DFT results

BiCa2FeO6 (C2/m) | r²SCAN+U shifted to the HSE06 gap | refractive index at 589 nm (at 43° from a) 2.38 | refractive index at 589 nm (at 52° from a) 2.42 | refractive index at 589 nm (at 42° from c) 2.48
Cl5Fr2Tl3 (C2/m) | r²SCAN+rVV10 shifted to the HSE06 gap | refractive index at 589 nm (along b) 1.89 | refractive index at 589 nm (nearly perpendicular to the ab plane) 1.93 | refractive index at 589 nm (at 8° from a) 1.94
Br4Cs2Pt (P4/mmm) | r²SCAN shifted to the HSE06 gap+SOC | refractive index at 589 nm (across c) 1.87 | refractive index at 589 nm (along c) 1.68
PtGeAs (P21/c) | r²SCAN shifted to the HSE06 gap | refractive index at 589 nm (along b) 4.16 | refractive index at 589 nm (perpendicular to the bc plane) 4.45 | refractive index at 589 nm (along c) 4.85